Calculated properties

Ag3AlZn12 [P4/mmm, #123] by r²SCAN -> resistivity–mean free path product along the worst axis 10.6 ×10⁻¹⁶ Ω m²
BrH5Sr3 [Cmcm, #63] by r²SCAN -> m_h* (∥ a) 0.60 m0, hole effective mass along the c axis 0.61 m0, hole effective mass along the b axis 8.8 m0
Fe4(C2O4)(PO4)2·2H2O [P21/c] by r2SCAN+U+rVV10 shifted to the HSE06 gap -> real part of the refractive index at 589 nm with the electric field 4° off the a axis 1.70, index of refraction for b-polarized light (589 nm) 1.71, 589 nm index of refraction with vibration direction nearly normal to (001) 1.80
Bi4Ca3Sc2 [C2/m, #12] by r2SCAN+rVV10 -> Ca 3d PDOS at E_F (states/eV/Ca atom) 0.046, Sc 3d PDOS at E_F (states/eV/Sc atom) 0.33, Bi 6s PDOS at E_F (states/eV/Bi atom) 0.001, Bi 6p PDOS at E_F (states/eV/Bi atom) 0.025
Hf2RuB2 [P4/mbm] by r²SCAN -> unscreened Drude plasma frequency ħω_p 3.04 eV, smallest eigenvalue of the unscreened plasma frequency tensor 2.17 eV, energy of the lowest plasmon mode 20.38 eV, solar absorptivity of the opaque material 46 %, visible transmittance T_vis at a film thickness of 10 nm 22 %, spectral width of the hyperbolic regime 0.00 eV
Ag3Fe5O10Se4Sr6 [C222, #21] by r²SCAN -> plasma energy ħω_p 0.32 eV, Fermi velocity v_F (rms) 0.52 ×10⁵ m/s, ρ_0 × λ 323 ×10⁻¹⁶ Ω m², min. plasma freq. 0.15 eV, largest intraband plasma frequency 0.39 eV, product of bulk resistivity and mean free path (ρ_0λ) along the optimal axis 231 ×10⁻¹⁶ Ω m²
Sc4RuGa3 [P4/mmm] by r²SCAN -> average interband ε₂ between 800 and 2500 nm 21
Ba2Cu3LiSb4 [P-4m2, #115] by r²SCAN -> Sb 5p PDOS per atom integrated over occupied states 4.2, centroid of the occupied Sb 5p PDOS (E_F = 0) -2.48 eV